Calculated properties

Crystal & Symmetry & Functional & Density of states within about 0.2 eV of the Fermi energy [states/eV per atom] \\
\hline
TiIn & P2$_{1}$/m, No. 11 & DFT-HSE06 & 0.666 \\